Simulation summary

Ta3ReSe8 in No. 44, neutral Vac_Se (site 1 of 4), 24-atom supercell, referenced to the pure elements / optPBE-vdW (remark: doubtful: it includes the strain energy of another functional's geometry) / E_f: 2.86 eV